Computed values

| Compound | Symmetry | System | Functional | Result | experimental value |
|---|---|---|---|---|---|
| Hg3CdS4 | I-42m | indium substitutional on cadmium (In_Cd), site fraction 1/4 | r2SCAN | lattice constant a 5.946 Å; lattice constant c 11.88 Å; mean distance from the doped site to its 4 nearest neighbours 2.509 Å; change in volume per atom 0.997 % | - |
| Rh2O3(II)-type Al2O3 | - | cadmium substitutional on aluminum (Cd_Al), site fraction 1/16 | rMGGAC | calculated widest gap near the Fermi level 5.557 eV; calculated gap between filled and empty levels 0.101 eV | undoped Al2O3 (α, R-3c): band gap = 8.8 eV (direct) |
| CdBeSSe | P3m1 | (11-20) surface plane, thickness t = 17.1 Å | HSE06 | surface energy -0.13 J/m² | - |
| Pt2B | Fddd | - | PBEsol | bulk modulus 259 GPa | - |
| Zn4Mg4S7Se | Pm | neutral sulfur vacancy defect (Vac_S) (site 2 of 7), 32-atom simulation cell | PBEsol | calculated widest gap near the Fermi level 1.228 eV; calculated gap between filled and empty levels 1.228 eV | - |
| Mg2NiCu3 | R-3m | Al substituting for Mg, 1 in 8 | HSE06 | substitution energy -0.05 eV | - |
| Au2PtBa6P | R3 | neutral gold vacancy defect (Vac_Au) (site 2 of 2), 40-atom simulation cell | r2SCAN | mean outward shift of the defect site's first shell of neighbours 0.059 Å; largest shift of a host atom 0.123 Å | - |
| AlCo2FeC | P2/m | nickel substitutional on iron (Ni_Fe), site fraction 1/6 | PBEsol | density of states within about 0.4 eV of the Fermi level 0.786 states/eV per atom; spin polarisation near the Fermi level -10.42 %; net spin moment of the cell 3.715 μB; largest spin moment on one atom 0.503 μB | - |